First-principles data

compound  system  functional  density of states within about 0.4 eV of the Fermi level [states/eV per atom]
rhombohedral Ni₃C  Al replacing Ni (Al_Ni), 4.17% Al  PBEsol  0.562